DFT (r2SCAN) gives Zn3Al12Ge (space group P4/mmm) a mean Bader charge on zinc atoms of -0.61 e, a mean Bader charge on aluminum atoms of 0.26 e and a mean Bader charge on germanium atoms of -1.32 e. r2SCAN+U gives SrCaMnGaO5 (space group C2) a mean Bader charge on strontium atoms of 1.61 e, a mean Bader charge on calcium atoms of 1.60 e, a mean Bader charge on manganese atoms of 1.82 e, a mean Bader charge on gallium atoms of 1.86 e and a mean Bader charge on oxygen atoms of -1.37 e. DFT (r2SCAN) gives Cr2CAs (space group R-3m) a mean Bader charge on chromium atoms of 1.18 e, a mean Bader charge on carbon atoms of -1.57 e and a mean Bader charge on arsenic atoms of -0.79 e. DFT (r2SCAN) gives Ti2CBi (space group R-3m) a mean Bader charge on titanium atoms of 1.47 e, a mean Bader charge on carbon atoms of -2.18 e and a mean Bader charge on bismuth atoms of -0.75 e. DFT (r2SCAN) gives Zr2PtIn (space group P4/mmm) a mean Bader charge on zirconium atoms of 1.26 e, a mean Bader charge on platinum atoms of -1.64 e and a mean Bader charge on indium atoms of -0.88 e. r2SCAN+rVV10 predicts that La6PTe5 (space group C2/m) has a mean Bader charge on lanthanum atoms of 1.52 e, a mean Bader charge on phosphorus atoms of -2.04 e and a mean Bader charge on tellurium atoms of -1.41 e. DFT (r2SCAN) gives La4In2C (space group I41/amd) a mean Bader charge on lanthanum atoms of 1.20 e, a mean Bader charge on indium atoms of -1.40 e and a mean Bader charge on carbon atoms of -2.01 e. DFT (r2SCAN) predicts that Ti4AgSi4 (space group C2/m) has a mean Bader charge on titanium atoms of 1.29 e, a mean Bader charge on silver atoms of -0.79 e and a mean Bader charge on silicon atoms of -1.10 e. DFT (r2SCAN) gives VPt4 (space group I4/m) a mean Bader charge on vanadium atoms of 1.43 e and a mean Bader charge on platinum atoms of -0.36 e. DFT (r2SCAN) predicts that Ni3Cu (space group I4/mmm) has a mean Bader charge on nickel atoms of -0.01 e and a mean Bader charge on copper atoms of 0.04 e. DFT (r2SCAN) gives CsAc2F7 (space group Cmmm) a mean Bader charge on cesium atoms of 0.94 e, a mean Bader charge on actinium atoms of 2.48 e and a mean Bader charge on fluorine atoms of -0.84 e. DFT (r2SCAN) gives gamma-silver sulfide iodide a mean Bader charge on silver atoms of 0.38 e, a mean Bader charge on sulfur atoms of -0.75 e and a mean Bader charge on iodine atoms of -0.40 e. r2SCAN+rVV10 predicts that C4H8MgN2O8S (space group P-1) has a mean Bader charge on nitrogen atoms of -1.34 e, a mean Bader charge on hydrogen atoms of 0.64 e, a mean Bader charge on magnesium atoms of 1.78 e, a mean Bader charge on carbon atoms of 1.19 e, a mean Bader charge on oxygen atoms of -1.30 e and a mean Bader charge on sulfur atoms of 1.42 e. DFT (r2SCAN) predicts that Sr2LaNi9 (space group R-3m) has a mean Bader charge on strontium atoms of 1.18 e, a mean Bader charge on lanthanum atoms of 1.44 e and a mean Bader charge on nickel atoms of -0.42 e. DFT (r2SCAN) predicts that Au8Sn2Si (space group C2/m) has a mean Bader charge on gold atoms of -0.34 e, a mean Bader charge on tin atoms of 0.84 e and a mean Bader charge on silicon atoms of 1.07 e. r2SCAN+rVV10 gives BaScSe2 (space group R-3m) a mean Bader charge on barium atoms of 1.23 e, a mean Bader charge on scandium atoms of 1.69 e and a mean Bader charge on selenium atoms of -1.46 e. DFT (r2SCAN) gives Y3RuSi3 (space group C2/m) a mean Bader charge on yttrium atoms of 1.56 e, a mean Bader charge on ruthenium atoms of -1.31 e and a mean Bader charge on silicon atoms of -1.12 e. DFT (r2SCAN) gives PdRh2Te4 (space group C2/m) a mean Bader charge on palladium atoms of -0.09 e, a mean Bader charge on rhodium atoms of -0.18 e and a mean Bader charge on tellurium atoms of 0.11 e. DFT (r2SCAN) predicts that La2NiP2 (space group P63/mmc) has a mean Bader charge on lanthanum atoms of 1.64 e, a mean Bader charge on nickel atoms of -0.27 e and a mean Bader charge on phosphorus atoms of -1.50 e. DFT (r2SCAN) gives Ti3Ta4Nb4 (space group C2/m) a mean Bader charge on titanium atoms of 0.97 e, a mean Bader charge on tantalum atoms of -0.47 e and a mean Bader charge on niobium atoms of -0.26 e. DFT (r2SCAN) predicts that Zn5Ga6Al (space group C2/m) has a mean Bader charge on zinc atoms of 0.05 e, a mean Bader charge on gallium atoms of -0.20 e and a mean Bader charge on aluminum atoms of 0.96 e. DFT (r2SCAN) gives Mg4RuGa5 (space group I4mm) a mean Bader charge on magnesium atoms of 1.34 e, a mean Bader charge on ruthenium atoms of -1.43 e and a mean Bader charge on gallium atoms of -0.79 e. DFT (r2SCAN) gives Cs2TlRhF6 (space group Fm-3m) a mean Bader charge on cesium atoms of 0.92 e, a mean Bader charge on thallium atoms of 0.92 e, a mean Bader charge on rhodium atoms of 1.63 e and a mean Bader charge on fluorine atoms of -0.73 e. r2SCAN+rVV10 gives Ba10Sb4O3 (space group I4/mmm) a mean Bader charge on barium atoms of 1.23 e, a mean Bader charge on antimony atoms of -1.95 e and a mean Bader charge on oxygen atoms of -1.49 e.